Calculations on YCuGa6 (P4/mmm) with r²SCAN yield a density of 6.64 g/cm³, an energy above competing phases of 23 meV/atom, a cohesive energy of 3.45 eV/atom and a states at Fermi level of 0.17 per eV per atom.
Calculations on Ag2CuIn7 (I4/mmm) (spin-restricted) with r²SCAN yield a volume of 22.9 Å³/atom.
With r²SCAN, we obtain for As2Pt2Sr (P2_1/c) (temperature: 300) a lattice thermal conductivity along c at 300 K by the Boltzmann equation in r2SCAN of 7.12 W/(m K).
With r²SCAN, we obtain for MgTiWO6 (R3) a shear modulus of 58 GPa and a Young's modulus of 151 GPa.